Simulation summary

Within DFT-r2SCAN, the (113) facet of Ti13S24 [#2] (terminated by TiS3 (out of Ti6S12) over Ti6S10 (out of Ti7S12) and Ti6S12) is found to have a work function of 5.4 eV.
The (100) surface of Ta2As [Pnnm] (ending in half a plane of As over TaAs) was studied in DFT-r2SCAN, where its work function equals 4.4 eV.
The (001) facet of La4PdAu3 [#25] (terminated by La over Pd) was studied in DFT-r2SCAN, where its work function equals 2.6 eV.
Within DFT-r2SCAN, the (10-11) surface of LaMg2Ni9 [R-3m] (ending in La over Ni) is found to have a work function of 2.7 eV.
Within DFT-r2SCAN, the (021) facet of B33 ZrNi (terminated by Ni over Zr) is found to have a work function of 4.5 eV.
The (10-10) facet of Hf2Co12P7 [#174] (terminated by Co over P and Hf) was studied in DFT-r2SCAN, where its work function equals 4.3 eV.
The (10-1) facet of Ta5NbC6 [#12] (terminated by Ta5NbC6 over Ta5NbC6) was studied in DFT-r2SCAN, where its work function equals 3.6 eV.
Within DFT-r2SCAN, the (100) facet of ordered Ta0.5Nb2.5Sb [#115] (terminated by half a plane of Nb over TaNbSb) is found to have a work function of 3.8 eV.
Within r²SCAN+rVV10, the (0001) facet of AgInTeSe [#160] (terminated by Se over In) is found to have a work function of 4.9 eV.
The (001) facet of Sc3ZrO [#8] (terminated by Zr over Sc) was studied in DFT-r2SCAN, where its work function equals 3.6 eV.
Within DFT-r2SCAN, the (100) surface of Ta6VPt [Pm-3] (ending in Ta2Pt over Ta) is found to have a work function of 4.6 eV.
Within DFT-r2SCAN, the (10-10) surface of LaAg3Al2 [P6/mmm] (ending in half a plane of Al over 2 Ag) is found to have a work function of 4.3 eV.
Within DFT-r2SCAN, the (110) facet of SrIr [#63] (terminated by Sr over Ir) is found to have a work function of 2.2 eV.
Within DFT-r2SCAN, the (110) facet of Ni2GaO4 [#227] (terminated by NiO2 over NiGaO2) is found to have a work function of 6.1 eV.
The (001) facet of Cu2ZnGeTe2S2 [#42] (terminated by 2 Te over Ge) was studied in DFT-r2SCAN, where its work function equals 4.8 eV.
Within DFT-r2SCAN, the (20-1) surface of Cr5S8 [C2/m] (ending in Cr over 3 S) is found to have a work function of 4.0 eV.